trigonal GeScSb3S7 (P3m1), -3% strain applied along the [0001] axis by r2SCAN+rVV10 -> strain energy Es 2.931 meV atom⁻¹, stress along the uniaxial loading direction (positive for tension) -1.435 GPa